1. amorphous SiO2 with 4.1 OH per 100 Å² of surface, reaction O-H* + Hf(MeCp)2Me2 → O-Hf(MeCp)Me2* + MeCpH (Hf(MeCp)2Me2 = dimethylbis(methylcyclopentadienyl)hafnium), 1.45 nm² supercell, gas pressure 10 Pa: transition-state theory on ωB97M-V//r2SCAN+rVV10 (remark: r2SCAN+rVV10 missed its lab check on sticking probabilities; one patch of a glass that a learned potential made; the saddle may be that of another motion; the slab has a lower form; with estimated vibrations) base-10 logarithm of the unimolecular rate constant from the adsorbed state in s⁻¹ at 250 °C -1.1